DFT results

r2SCAN+rVV10 run on HBr adsorbed on a bare InP(110) slab, molecularly adsorbed at 0.68 per nm² (remark: at best metastable, as a reacted form is lower in r2SCAN+rVV10) finished: distortion energy of the surface on adsorption = 0.02 eV, E_def(adsorbate) = 0.00 eV, ΔE_int of the deformed adsorbate and slab = -0.45 eV, non-local van der Waals contribution to the adsorption energy = -0.15 eV, zero-point energy change upon adsorption (ΔZPE) = 0.03 eV, maximum harmonic frequency of the adsorbate = 2548 cm⁻¹
r2SCAN with semicore states run on non-crystalline In₂O₃, In atom (bonded to 5 O at 2.08 to 2.24 Å) (the higher in coupling of 2 such), quenched structure 3, no defects (remark: such values missed their lab check, which had only other elements; a learned potential made the glass) finished: ¹¹⁵In C_Q = 147 MHz